Computed values

Compound; Case; Method; Remark; Result
a Si vacancy near the interface of Al2O3 on Si(001); 8.6 Å into the Si from interface 2, the lower (001) face of Si against Al2O3, at a site bonded to 4 Si, Fermi level at the VBM of Si, against Si; HSE06; "one site in one model; a broken-symmetry spin state; not checked against measurements"; E_form(q = 0) 4.24 eV
atomic C adsorbed on Ru/Si-terminated CsCl-type RuSi(110) precovered with 6.2 CO per nm²; slab cell with a surface area of 0.97 nm²; rev-vdW-DF2; this method missed its lab check on clean surfaces; "reaction energy of formation from gaseous CH4 and gaseous H2 2.20 eV; shift in adsorption energy vs. the clean surface (positive if weaker) 0.02 eV"
atomic H adsorbed on Al-terminated Al3Ti(110) precovered with 17.1 H per nm²; slab cell with a surface area of 1.4 nm²; RPBE//rev-vdW-DF2; "the same calculation in rev-vdW-DF2 missed its lab check on clean surfaces; the search may have missed a lower arrangement of the layer"; "energy of formation from H2(g) 0.05 eV; shift in adsorption energy vs. the clean surface (positive if weaker) 0.04 eV"
O vacancy near the SiO2 interface on the polar faces of 4H-SiC (model 3); 1.1 Å into the amorphous SiO2 from interface 1, the Si face, (0001), of 4H-SiC against SiO2, at a site bonded to 2 Si, Fermi level at the VBM of 4H-SiC, against O2 molecules; r2SCAN; "one site in one model; not checked against measurements"; "E_form(q = +2) 5.74 eV; E_form(q = +1) 6.00 eV; E_form(q = 0) 6.19 eV; E_form(q = -1) 9.24 eV"